Computed values

[rSCAN] Mg3Zr in P4/mmm, neutral Kr interstitial, 48-atom cell: density of states within about 0.4 eV of the Fermi level = 0.539 states/eV per atom
[HSE06] ordered In0.75Ga0.25P0.5Sb0.5 in R3m: density of states within about 0.4 eV of the Fermi level = 0.024 states/eV per atom
[PBEsol] BaPdSiGe2 in I4mm, In substituting for Ge, 1 in 10: density of states within about 0.4 eV of the Fermi level = 0.354 states/eV per atom
[PBEsol] Cr5Al6 in Immm (remark: not the ground state): density of states within about 0.4 eV of the Fermi level = 0.698 states/eV per atom, spin polarisation near the Fermi level = 18.39 %, largest spin moment on one atom = 2.701 μB
[mBEEF] Pd5ZnBi in P4/mmm, Sb substituting for Bi, 1 in 4: density of states within about 0.4 eV of the Fermi level = 0.523 states/eV per atom
[LDA+U] ScVF6 in Fm-3m, neutral Sc vacancy, 32-atom cell: density of states within about 0.4 eV of the Fermi level = 0.136 states/eV per atom, spin polarisation near the Fermi level = 100 %, net spin moment of the cell = 5 μB, largest spin moment on one atom = 1.881 μB
[LDA] Pd3AgZn in C2/m, neutral C interstitial, 30-atom cell: density of states within about 0.4 eV of the Fermi level = 0.424 states/eV per atom
[r2SCAN+rVV10+SOC] CaIrNiP2 in I-4m2, P-site As, 1 in 10: density of states within about 0.4 eV of the Fermi level = 0.504 states/eV per atom
[rev-vdW-DF2] LaTaGe in P4/nmm, Ge-site Si, 1 in 8: density of states within about 0.4 eV of the Fermi level = 0.751 states/eV per atom
[LDA] Fe5Pt3 in Cmmm, neutral Fe-on-Pt antisite (next to 8 Fe and 4 Pt), 32-atom cell: density of states within about 0.4 eV of the Fermi level = 1.052 states/eV per atom, spin polarisation near the Fermi level = -49.81 %, net spin moment of the cell = 62.47 μB, largest spin moment on one atom = 2.807 μB
[HISS] α-tungsten diphosphide, neutral W self-interstitial, 36-atom cell: density of states within about 0.4 eV of the Fermi level = 0.262 states/eV per atom
[HSE06] ScAgCuIn in F-43m: density of states within about 0.4 eV of the Fermi level = 0.278 states/eV per atom